Computed values

When the (041) surface of Mn2Pt5Ga in Pbam is calculated with r2SCAN, the workfunction is 5.04 eV.